Calculated properties

compound	space group	method	result	lab value
HfVCr	Imma	r2SCAN	average volume per atom 16.0 Å3/atom	-
alpha-CrF₄	-	r²SCAN+U+rVV10	shear modulus 26.9 GPa; modulus of elasticity 64.4 GPa; Poisson's ratio 0.20; ρ 3.57 g/cm^3; hydrostatic bulk modulus 22.5 GPa; AU 5.6	CrF4 (amorphous): density = 2.89 g/cm³
Pu₂AsS	R3̄m, no. 166	r2SCAN	interband contribution to ε2 at 3 eV 6.1; interband contribution to ε2 at 5 eV 6.9	-
ZrNbAl₆	P4/mmm, no. 123	r2SCAN	CIELAB lightness L* 76; a* value -2; CIE 1976 b* coordinate -3; chroma C* 4	-